Computed values

| formula | symmetry | theory | mixing enthalpy with respect to Cm Hg3SeTe2 and Cm Hg3STe2 [meV atom⁻¹] |
|---|---|---|---|
| Hg6SeSTe4 | Cm | PBEsol | 0.417 |